First-principles data

[r2SCAN+rVV10] clean Si(111)-2×2 with adatoms, band of the antisymmetric Ge-H stretch of GeH3 bonded to Si (2 modes per cell) at the reacting site after the step GeH4(g) → GeH3* + H* (at an adatom and the nearest rest atom (bare Si and bare Si)), 1.5 nm² cell (remark: the product may have lower forms): harmonic freq. (intensity-weighted avg.) = 2145 cm^-1, anharmonicity-corrected wavenumber (Morse model) = 2067 cm^-1, harmonic wavenumber with deuterium substituted for hydrogen = 1529 cm^-1
[r2SCAN+rVV10] β-Si3N4(0001) with 6.0 NH2 and 6.0 NH per nm², band of the symmetric N-H stretch of weakly hydrogen-bonded NH2 bonded to Si (9 modes per cell), 1.5 nm² cell (remark: such values missed their lab check in r2SCAN+rVV10): harmonic freq. (intensity-weighted avg.) = 3499 cm^-1, harmonic wavenumber with deuterium substituted for hydrogen = 2529 cm^-1